Calculated properties

bare NiAl(110) versus amorphous HfO2 with 6.7 OH per nm², initial uptake of MoO2Cl2 with no inhibitor, precursor at 10 Pa by transition-state theory on optB88-vdW//r²SCAN+rVV10 (no better than guessing on published processes) (remark: r2SCAN+rVV10 missed its lab check on sticking probabilities; first steps on ideal surfaces, not a film's selectivity; one patch of a glass that a learned potential made; the limits are for a further step that takes 1 s or no time; this approach missed its lab check on selectivity; uptake on NiAl(110) may be too high) -> lower-bound estimate of the decadic logarithm of the uptake-rate ratio of NiAl(110) to HfO<sub>2</sub> at 550 °C -3.6, log10 of the NiAl(110)/HfO<sub>2</sub> uptake rate ratio, upper limit, at 550 °C 0.1